First-principles data

FeRhCu in No. 129 by DFT-r2SCAN => permittivity at 633 nm (ε1) -9.6, permittivity at 633 nm (ε2) 29
YCu9Sn2 in No. 127 by DFT-r2SCAN => permittivity at 633 nm (ε1) -7.9, permittivity at 633 nm (ε2) 25
NbTe3 in P21/m by r2SCAN+rVV10 => permittivity at 633 nm (ε1) 9.0, permittivity at 633 nm (ε2) 11
La3AcRu in No. 12 by DFT-r2SCAN => permittivity at 633 nm (ε1) -4.2, permittivity at 633 nm (ε2) 21
Ta6MnGa2 in No. 189 by DFT-r2SCAN => permittivity at 633 nm (ε1) 5.9, permittivity at 633 nm (ε2) 27
Sc6Ru5Ga in No. 71 by DFT-r2SCAN => permittivity at 633 nm (ε1) 0.16, permittivity at 633 nm (ε2) 14
NiAsTe4 in No. 10 by r2SCAN+rVV10 => permittivity at 633 nm (ε1) 1.4, permittivity at 633 nm (ε2) 19
ScTa2Ir9 in No. 123 by DFT-r2SCAN => permittivity at 633 nm (ε1) 15, permittivity at 633 nm (ε2) 21
HfZr2Ru3 in No. 123 by DFT-r2SCAN => permittivity at 633 nm (ε1) 5.5, permittivity at 633 nm (ε2) 24
La2NiRh3Sb4 in No. 115 by DFT-r2SCAN => permittivity at 633 nm (ε1) 2.2, permittivity at 633 nm (ε2) 13
LaPdIn2 in No. 63 by DFT-r2SCAN => permittivity at 633 nm (ε1) -1.8, permittivity at 633 nm (ε2) 25
Sr4Ni3C5 in No. 12 by DFT-r2SCAN => permittivity at 633 nm (ε1) 5.7, permittivity at 633 nm (ε2) 7.4
Sc7Au2Te2 in No. 44 by DFT-r2SCAN => permittivity at 633 nm (ε1) -0.04, permittivity at 633 nm (ε2) 13
BaPt2Al in R-3m by DFT-r2SCAN => permittivity at 633 nm (ε1) -4.8, permittivity at 633 nm (ε2) 14
Zr3Cu4Ge6 in No. 139 by DFT-r2SCAN => permittivity at 633 nm (ε1) -1.7, permittivity at 633 nm (ε2) 24
Hf2CuZn in No. 225 by DFT-r2SCAN => permittivity at 633 nm (ε1) 3.2, permittivity at 633 nm (ε2) 19
ScNiB3 in No. 63 by DFT-r2SCAN => permittivity at 633 nm (ε1) 1.3, permittivity at 633 nm (ε2) 21
RhPt3 in Pm-3m by DFT-r2SCAN => permittivity at 633 nm (ε1) -22, permittivity at 633 nm (ε2) 26
Ba2Pt4SnGe3 in No. 115 by DFT-r2SCAN => permittivity at 633 nm (ε1) -7.4, permittivity at 633 nm (ε2) 16
La2Au3Sb in No. 25 by DFT-r2SCAN => permittivity at 633 nm (ε1) 2.8, permittivity at 633 nm (ε2) 17
La2Cu3ZnGe4 in P-4m2 by DFT-r2SCAN => permittivity at 633 nm (ε1) 4.2, permittivity at 633 nm (ε2) 22
Mg2Ag8Ga in No. 12 by DFT-r2SCAN => permittivity at 633 nm (ε1) -17, permittivity at 633 nm (ε2) 6.9
SrAg in No. 62 by DFT-r2SCAN => permittivity at 633 nm (ε1) -8.6, permittivity at 633 nm (ε2) 9.0
BaCu3Zn9 in No. 12 by DFT-r2SCAN => permittivity at 633 nm (ε1) -14, permittivity at 633 nm (ε2) 21
Ca2IrPt3Si4 in No. 115 by DFT-r2SCAN => permittivity at 633 nm (ε1) -5.4, permittivity at 633 nm (ε2) 14
TaW7 in No. 123 by DFT-r2SCAN => permittivity at 633 nm (ε1) -0.94, permittivity at 633 nm (ε2) 25
Sc5Cu2Sb in I4/mcm by DFT-r2SCAN => permittivity at 633 nm (ε1) -2.6, permittivity at 633 nm (ε2) 11
Ba2Sr2Au3 in No. 199 by DFT-r2SCAN => permittivity at 633 nm (ε1) -10, permittivity at 633 nm (ε2) 8.3
Mg2Ir in No. 139 by DFT-r2SCAN => permittivity at 633 nm (ε1) -6.7, permittivity at 633 nm (ε2) 15
La2MnZnC in No. 123 by DFT-r2SCAN => permittivity at 633 nm (ε1) -3.9, permittivity at 633 nm (ε2) 16
BaAg2SnTe4 in No. 23 by r2SCAN+rVV10 => permittivity at 633 nm (ε1) 13, permittivity at 633 nm (ε2) 3.8
SrPd4Sn2 in No. 140 by DFT-r2SCAN => permittivity at 633 nm (ε1) -5.6, permittivity at 633 nm (ε2) 11